Compound & Space group & System & Functional & Result \\
\hline
AlPbZnZr & No. 47 & -1.6% biaxial strain in the (001) plane & r²SCAN & average volume per atom 19.4 Å3/atom \\
Hf2NbVO8F2 & Cm & - & r²SCAN & a-axis lattice constant 9.188 Å; unit cell dimension b 6.972 Å; unit-cell edge length c 8.086 Å; density 4.863 g/cc; average nearest-neighbor distance ⟨d$_{NN}$⟩ 1.848 Å; cell angle beta (conventional cell) 118.5 degrees \\
SnMgCu$_{2}$STe$_{3}$ & No. 8 & - & r²SCAN & average volume per atom 27.3 Å3/atom \\
NiCo$_{2}$Si$_{2}$ & No. 156 & - & PBEsol+DMFT & maximum long-time d-shell magnetic moment in the paramagnetic phase 1.255 μB; largest equal-time local magnetic moment of any d shell 1.706 μB; quasiparticle mass enhancement 2.734 \\